Computed values

[PBE+D3(BJ)] sulphur [P3₁21]: calculated lowest direct band-gap energy E_dir = 2.041 eV
[DFT-LDA] CaI2 [Pnnm], +1.6% uniaxial strain along [010], other dimensions held: elastic strain energy = 0.977 meV atom⁻¹, tension-positive uniaxial stress = 0.541 GPa